Task: estimate the BLYP result for CaZnGa2Al (I-4m2, no. 119).
Answer: formation energy from the elements -0.39 eV atom⁻¹

Q: What does HSE give for Ba2LaPdO6 (Fm-3m, no. 225) (remark: doubtful: it includes the strain energy of another functional's geometry)?
A: The formation energy from the elements is -2.01 eV atom⁻¹.

Q: What does GGA-PBEsol give for Li2In (Cmcm)?
A: The ρ(300 K) is 15.1 μΩ·cm.

Q: What does HSE give for VPt3 (Pm-3m, no. 221) (uniaxially strained by +1% along [111])?
A: The D(E) averaged from about 0.2 eV below to about 0.2 eV above E_F is 0.461 states/eV per atom, the spin polarization P close to the Fermi level is 50.73 %, the maximum site-projected spin moment is 1.940 Bohr magnetons, the ΔE vs. the undeformed cell is 1.555 meV/atom and the σ (uniaxial, tension positive) is 3.422 GPa.
In experiments on unstrained VPt3 (phase not stated), the ordered moment is 1 μB (for V, 1.7 K, atomically ordered).

Task: estimate the GGA-PBEsol result for Mg2CaBN3 (P63/mmc) (-1.5% biaxial strain in the (0001) plane) (remark: without LO-TO splitting).
Answer: top zone-centre optical mode 1731 cm⁻¹

Task: estimate the GFN1-xTB (tight binding) result for SiGe (Fmmm).
Answer: average volume per atom 24.2 Å³/atom

Task: estimate the r²SCAN result for BeCd4S5 (I-4, no. 82) (remark: without LO-TO splitting).
Answer: top zone-centre optical mode 479 cm⁻¹

Task: estimate the r2SCAN+rVV10 result for Cd4SnTe5 (R-3m, no. 166).
Answer: D(E) averaged from about 0.2 eV below to about 0.2 eV above E_F 0.166 states/eV per atom

Q: What does GGA-PBEsol give for sodium hexafluoroarsenate(V) (R-3, no. 148) (remark: without LO-TO splitting)?
A: The top zone-centre optical mode is 669 cm⁻¹.

Q: What does PET-OMat-S (machine-learned potential) give for CdTi2C (R3m, no. 160) (remark: without LO-TO splitting)?
A: The top zone-centre optical mode is 645 cm⁻¹.

Task: estimate the r²SCAN result for ordered HgIn0.5Al0.5I2 (P1, no. 1) (+2.25% (001) biaxial strain, out-of-plane dimension fixed) (remark: without LO-TO splitting).
Answer: top zone-centre optical mode 332 cm⁻¹

Task: estimate the GGA-PBEsol result for Co2Zn2Ge (P-3m1, no. 164) (uniaxially strained by -0.8% along [11-20]).
Answer: D(E) averaged from about 0.2 eV below to about 0.2 eV above E_F 0.616 states/eV per atom, ΔE vs. the undeformed cell 0.468 meV/atom and σ (uniaxial, tension positive) -1.368 GPa

Q: What does r²SCAN give for SrMgAu5 (I-4m2, no. 119)?
A: The unit-cell edge length a is 7.228 Å, the lattice parameter c is 5.409 Å, the calculated density is 12.89 g cm⁻³ and the mean nearest-neighbour (NN) spacing is 2.836 Å.

Q: What does evGW0@r2SCAN give for MgZn2S2Se (P3m1, no. 156)?
A: The computed direct band gap is 3.334 eV.

Task: estimate the GGA-PBEsol result for Ga2AlP3 (I-4m2) (at 4.5 GPa).
Answer: frequency of the lowest Γ-point optical mode (negative values denote imaginary frequencies) 88.57 cm⁻¹, directionally averaged lattice thermal conductivity κ_L at 300 K 48.37 W m-1 K-1, lattice thermal conductivity perpendicular to the c axis at 300 K 51.87 W m-1 K-1 and isotopically pure lattice thermal conductivity κ_pure at 300 K, averaged over x, y and z 49.66 W m-1 K-1

Q: What does LAK give for ThTlInF6 (P-6, no. 174) (+1.5% equibiaxial strain in (0001))?
A: The computed bandgap energy is 2.73 eV.

Task: estimate the r2SCAN+SOC result for BaZn3Ga (I4mm, no. 107).
Answer: D(E) averaged from about 0.2 eV below to about 0.2 eV above E_F 0.536 states/eV per atom

Q: What does PET-OMAD-S+D3(BJ) (machine-learned potential) give for BiSb3S4Te2 (Cm, no. 8)?
A: The average volume per atom is 25.1 Å³/atom.

Task: estimate the r²SCAN result for YAlN2 (C2/m, no. 12).
Answer: computed direct band gap 2.501 eV

Q: What does PET-OMat-S (machine-learned potential) give for MgCdSn2P4 (I-4)?
A: The formation energy from the elements is -0.22 eV atom⁻¹.

Q: What does HSE give for Be3Cd2STe4 (Cm, no. 8)?
A: The computed bandgap energy is 1.97 eV.

Q: What does r²SCAN give for GaAl2P3 (P3m1, no. 156) (uniaxially strained by -2.4% along [0001])?
A: The unit-cell edge length a is 3.884 Å, the lattice parameter c is 9.236 Å, the calculated density is 2.981 g cm⁻³, the mean nearest-neighbour (NN) spacing is 2.338 Å, the minimum first-shell coordination distance d_min of Al is 2.335 Å and the largest Al–ligand distance in the first coordination shell is 2.361 Å.

Task: estimate the PET-OMat-S (machine-learned potential) result for Co8RhPt (P4/m, no. 83).
Answer: bulk modulus K 145 GPa

Q: What does GGA-PBEsol give for WPtCuZn (F-43m, no. 216) (remark: doubtful: the cell is unstable against strain in DFT)?
A: The elastic stiffness coefficient c11 is 212.3 GPa, the elastic stiffness coefficient c12 is 231.0 GPa and the elastic stiffness coefficient c44 is 98.24 GPa.